First-principles data

According to HSE06 ΔSCF on r2SCAN geometries, Pb on Zn's site in zinc-blende ZnS in F-43m (charge 0, atom: Zn with 4 S at 2.33 to 2.34 Å, 5.4 Å from the defect) (remark: such values missed their lab check, which had only other elements) has a ΔEB(Zn 2p) relative to the perfect crystal of 0.03 eV.

According to HSE06 ΔSCF, a Zn atom (bonded to 3 O at 1.85 to 1.94 Å; 2.1 Å from the defect's centre; 1.5 Å into the amorphous In3GaZn2O8 from the interface) at an O vacancy (charge +2; 0.5 Å into the amorphous In3GaZn2O8 from the interface) in a stack of amorphous HfO2/amorphous In3GaZn2O8 heterostructure (remark: atoms' shifts narrowly missed their lab check; one small model of the interface; includes a wider rearrangement of the stack) has a Zn 2p CLS vs. the same atom with the defect absent of 1.52 eV.

According to r2SCAN ΔSCF, a Zn atom (with a share of the trapped electrons; neighbours O at 1.98, 1.99 and 2.04 Å; nearest metal In at 2.57 Å; 1.54 Å from the defect) at an O vacancy (charge 0; the missing O was bonded to 2 In and 2 Zn; nearest metals Zn at 1.5 Å, In at 1.9 Å, In at 2.3 Å, Zn at 2.3 Å and Zn at 3.5 Å) in a-InGaZnO (In:Ga:Zn = 3:1:1) (remark: not checked against measurements; a learned potential made the glass; it may ionize in a larger cell) has a Zn 2p binding energy relative to the average for zinc in the defect-free film of 0.01 eV.

At the r2SCAN ΔSCF level, a Zn atom (neighbours O at 1.95, 1.95, 2.01 and 2.08 Å; nearest metal Zn at 3.18 Å; 2.48 Å from the defect) at interstitial H (charge +1; as a hydroxyl; nearest metals Zn at 2.5 Å, Zn at 2.5 Å, Ga at 2.5 Å, In at 2.7 Å and In at 3.2 Å) in a-InGaZnO (In:Ga:Zn = 2:1:2) (remark: not checked against measurements; a learned potential made the glass; without the cell's charged background, about 0.2 eV higher per unit of positive charge) shows a Zn 2p binding energy relative to the average for zinc in the defect-free film of 0.46 eV.

At the r2SCAN ΔSCF level, a Zn atom (with a share of the trapped electrons; neighbours O at 1.89 and 2.11 Å; nearest metal Zn at 2.40 Å; 4.18 Å from the defect) at interstitial H (charge -1; as a hydroxyl; nearest metals Zn at 2.3 Å, Zn at 2.3 Å, Ga at 2.4 Å, Zn at 2.4 Å and Zn at 2.6 Å) in amorphous gallium zinc oxide with an atomic Ga:Zn ratio of 1:5 (remark: not checked against measurements; a learned potential made the glass; it may ionize in a larger cell; metals trap two of the electrons, and in HSE06 such forms are almost never as stable as charge +1; without the cell's charged background, about 0.2 eV higher per unit of positive charge) shows a Zn 2p binding energy relative to the average for zinc in the defect-free film of -0.32 eV.

At the r2SCAN ΔSCF level, a Zn-for-Ga substitution complexed with the H interstitial (Zn_Ga–H_i) in GaP (gallium phosphide) (charge 0, atom: Zn with 1 H at 1.89 Å and 3 P at 2.29 Å, part of the defect) (remark: such values missed their lab check, which had only other elements; one k-point can split like atoms by about 0.3 eV) shows a Zn 2p binding energy minus that of zinc substituting for gallium in charge state -1 of 0.96 eV, a Zn 2p initial-state CLS vs. Zn_Ga (q = -1) of 0.89 eV and a final-state component of the Zn 2p CLS (vs. Zn_Ga with q = -1) of 0.07 eV.

According to HSE06 ΔSCF on r2SCAN geometries, a Zn atom (neighbours O at 1.93, 1.96, 1.97 and 2.05 Å; nearest metal Zn at 3.08 Å; 2.43 Å from the defect) at interstitial H (charge +1; as a hydroxyl; nearest metals Zn at 2.4 Å, Zn at 2.5 Å, Zn at 2.6 Å, Zn at 2.7 Å and In at 2.7 Å) in amorphous indium zinc oxide with an atomic In:Zn ratio of 1:2 (remark: not checked against measurements; a learned potential made the glass; without the cell's charged background, about 0.2 eV higher per unit of positive charge) has a Zn 2p binding energy relative to the average for zinc in the defect-free film of 0.15 eV.

According to PBEsol ΔSCF on HSE06 geometries, a Zn atom (bonded to 4 O at 1.92 to 2.07 Å; 3.6 Å from the defect's centre; 1.2 Å into the amorphous HfO2 from the interface) at an O vacancy (charge +2; 2.4 Å into the amorphous InGaZnO4 from the interface) in a stack of amorphous HfO2/amorphous InGaZnO4 heterostructure (remark: atoms' shifts narrowly missed their lab check; one small model of the interface; includes a wider rearrangement of the stack; atoms move off their sites; the band offset between the layers probably has the wrong sign) has a Zn 2p BE shift (reference: mean peak position inside the amorphous InGaZnO4, defect absent) of 0.04 eV, an initial-state term of the Zn 2p XPS chemical shift, measured from the mean peak position within the amorphous InGaZnO4 layer of the model without the defect of 0.04 eV and a Zn 2p CLS, screening part (ref. mean line inside defect-free a-InGaZnO4) of 0.00 eV.

According to LAK ΔSCF on r2SCAN geometries, a Zn atom (neighbours O at 1.96, 1.97, 2.00 and 2.04 Å; nearest metal Zn at 2.68 Å) in a-InGaZnO (In:Ga:Zn = 1:3:6) (undefected host, quenched structure no. 6) (remark: not checked against measurements; a learned potential made the glass) has a Zn 2p binding energy relative to the average for zinc in the defect-free film of 0.00 eV.

At the HSE06 ΔSCF on r2SCAN geometries level, a Zn atom (neighbours O at 1.96, 2.08 and 2.12 Å; H at 1.62 Å; nearest metal Zn at 2.88 Å; 1.62 Å from the defect) at an O vacancy with one H 4.0 Å away (charge -1; as H on metal; the missing O was bonded to 1 In, 1 Ga and 1 Zn; the metals nearest to the vacant site are Ga at 1.4 Å, In at 1.7 Å, Zn at 2.2 Å, Zn at 3.3 Å and In at 3.5 Å) in non-crystalline InGaZnO4 (remark: not checked against measurements; a learned potential made the glass; metals trap two of the electrons, and in HSE06 such forms are almost never as stable as charge +1; without the cell's charged background, about 0.2 eV higher per unit of positive charge) shows a Zn 2p binding energy relative to the average for zinc in the defect-free film of 0.01 eV.

At the r2SCAN ΔSCF level, a Zn atom (neighbours O at 1.93, 1.93, 1.96 and 2.08 Å; nearest metal In at 2.95 Å; 2.21 Å from the defect) at an O vacancy (charge +2; the missing O was bonded to 3 In and 1 Zn; nearest metals In at 2.0 Å, Zn at 2.2 Å, In at 2.2 Å, In at 2.9 Å and Zn at 3.1 Å) in a-InGaZnO (In:Ga:Zn = 10:1:1) (remark: not checked against measurements; a learned potential made the glass; includes a lasting rearrangement of the glass; without the cell's charged background, about 0.2 eV higher per unit of positive charge) shows a Zn 2p binding energy relative to the average for zinc in the defect-free film of 0.25 eV.

At the r2SCAN ΔSCF level, a Zn atom (with a share of the trapped electrons; neighbours O at 1.97, 2.03 and 2.08 Å; nearest metal Zn at 2.42 Å; 1.64 Å from the defect) at an O vacancy with one H 2.4 Å away (charge -1; as H on metal; the missing O was bonded to 1 In, 1 Ga and 2 Zn; the metals nearest to the vacant site are Zn at 1.5 Å, Zn at 1.6 Å, In at 2.0 Å, Ga at 3.0 Å and Ga at 3.6 Å) in a-InGaZnO (In:Ga:Zn = 1:1:2) (remark: not checked against measurements; a learned potential made the glass; it may ionize in a larger cell; metals trap two of the electrons, and in HSE06 such forms are almost never as stable as charge +1; includes a lasting rearrangement of the glass; without the cell's charged background, about 0.2 eV higher per unit of positive charge) shows a Zn 2p binding energy relative to the average for zinc in the defect-free film of -0.36 eV.